DFT results

At the DFT-HSE06 level, tetragonal GeS2 (I-42d, No. 122) (ε_biax = +2.4% in the (110) plane, all other strains zero) (remark: without LO-TO splitting) shows an ω_max(Γ) of 401 cm-1.
According to PET-OMat-S (machine-learned potential), orthorhombic Pt2Pd2Zn (Immm, No. 71) has a formation energy from the elements of -0.3 eV per atom.
At the DFT-r2SCAN level, orthorhombic Mg2SnGeN4 (Pmn21, No. 31) ([100] axis strained uniaxially by -1%) shows a strain energy per atom of 1.009 meV/atom and an applied uniaxial stress (σ > 0 for tension) of -2.551 GPa.
At the PET-OMat-S (machine-learned potential) level, rhombohedral CoPbF6 (R-3, No. 148) shows a wavenumber of the lowest-lying optical phonon at the Brillouin zone centre (negative if imaginary) of 93.85 cm-1.
According to DFT-r2SCAN, tetragonal BeCdGe2As4 (I-42m, No. 121) (at the lattice parameters of BeZnGe2As4) has a wavenumber of the lowest-lying optical phonon at the Brillouin zone centre (negative if imaginary) of 60.58 cm-1.
At the PBEsol+SOC level, MnOsAl (P4/nmm) (-1% uniaxial strain along [100]) shows a DOS near E_F (about ±0.2 eV) of 0.881 states/eV per atom.
At the PET-OMAD-S (machine-learned potential) level, tetragonal GaAl2As3 (I-4m2, No. 119) (+1.2% isotropic strain within the (110) plane) shows an isotropic average of the lattice thermal conductivity tensor at 300 K of 31.59 W/mK, a lattice contribution to the thermal conductivity normal to the c axis at 300 K of 34.23 W/mK and an orientation-averaged phonon thermal conductivity at 300 K for isotopically pure material of 31.88 W/mK.
At the PET-OMat-S (machine-learned potential) level, orthorhombic Ga2NSb (Pmc21, No. 26) ([100] axis strained uniaxially by +1.2%) shows a mean atomic volume of 19 Å^3/atom.
According to r2SCAN+SOC, Al4P3Sb (R3m) has a calculated E_gap of 0.2 eV.
At the DFT-PBEsol level, orthorhombic Cu2Si (Cmcm, No. 63) (remark: without LO-TO splitting) shows an ω_max(Γ) of 298 cm-1.
According to DFT-PBEsol, Mg2In2IBr3Cl2 (Fmmm) (remark: doubtful) has a harmonic mean of the directional hole effective masses of 0.488 m_0.
At the DFT-PBEsol level, Al4TeS5 (P1) shows a Voigt–Reuss–Hill shear modulus of 22.51 GPa, a Young's modulus (Voigt–Reuss–Hill average) of 56.12 GPa, a maximum zone-centre vibrational frequency of the computational cell of 481.1 cm-1, a ΔH_mix relative to Al2Te3 (Cc) and Al2S3 (Cc) of 24.04 meV/atom, an isotropic Poisson ratio (VRH) of 0.246 and an isotropic aggregate V_P of 4.806 km/s.